When V2Ta (C-15, Fd-3m) at ambient pressure is measured, the band gap is 0 eV (a metal, no gap). At the GGA-PBE level, V2Ta Laves phase (Fd-3m) (at p = 6 GPa) shows a calculated bandgap energy of 0.00 eV.